Computed values

ωB97M-V//ωB97X-D3(BJ) predicts that the reactant complex of the gas-phase abstraction Ru(acac)2(CO)2 + OH → Ru(CH3C(O)CHC(CH2)O)(acac)(CO)2 + H2O (doublet; acac: acetylacetonate) (remark: not checked against measurements) has a ΔH_298 with respect to the isolated reactants of -39.7 kJ/mol.